With PBEsol, we obtain for the band of the O-H stretch of hydrogen-bonded OH bonded to Si (the lower in wavenumber of 2 such; one mode per cell) at the reacting site after the step O-Ru(EtCp)* + N2H4 → O-Ru(NHNH2)* + EtCpH (earlier: Ru(EtCp)(dmpd) binds at O-H and loses dmpd as Hdmpd; dmpd = 2,4-dimethylpentadienyl) on (101) surface of α-cristobalite SiO2 with 4.9 Q³ silanols/nm² (1.6 nm² surface cell) (remark: not checked against measurements; the product may have lower forms) an IR intensity per cell from the dynamic dipole normal to the surface of 600 km/mol.